First-principles data

formula	symmetry	theory	result
rhombohedral YSbSe₃	R3̄	DFT-HSE06	theoretical direct gap Eg^dir 1.79 eV; theoretical Eg (with SOC) 1.49 eV; theoretical SOC-corrected minimum direct gap 1.66 eV
monoclinic PuPtPb₂O₆	C2/m	DFT-HSE06	theoretical direct gap Eg^dir 1.50 eV
monoclinic Al₃YN₄	Cm	DFT-HSE06	theoretical direct gap Eg^dir 4.28 eV; theoretical Eg (with SOC) 3.70 eV
monoclinic Fe₂MnPb₈F₂₄	P2₁/c	DFT-HSE06	theoretical direct gap Eg^dir 2.83 eV; theoretical Eg (with SOC) 2.81 eV